Simulation summary

According to PBE, ordered Cd0.5Hg0.5O [P4/mmm] has a length of lattice vector a of 3.433 Å, a unit-cell parameter c of 4.841 Å, a density of 10.04 g/cm³ and an average nearest-neighbor distance of 2.420 Å.

At the r²SCAN level, Ba3Ti2SnO9 [Cmmm] (-1.2% axial strain in the [100] direction) shows a length of lattice vector a of 5.640 Å, a lattice parameter b of 17.16 Å, a unit-cell parameter c of 4.064 Å, a density of 6.507 g/cm³, an average nearest-neighbor distance of 2.150 Å and a shortest Ba–X distance (X in the first shell) of 2.780 Å.